Calculated properties

PBEsol on r2SCAN geometries gives an extra Hf atom in amorphous TiSi (relaxed from the largest voids, mean over sites) (remark: the same calculation in r2SCAN missed its lab check; a learned potential made the glass; single hops understate the barrier to diffusion) a single-hop diffusion barrier, easiest hop of 2.03 eV and a dissolution energy at the saddle point of the lowest-barrier hop, relative to bulk Hf of 1.86 eV. PBEsol on r2SCAN geometries predicts that Sb_i in amorphous Cu50Ta50 (initially placed in the largest voids and relaxed, averaged over sites) (remark: the same calculation in r2SCAN missed its lab check; a learned potential made the glass; single hops understate the barrier to diffusion) has a single-hop diffusion barrier, easiest hop of 1.13 eV.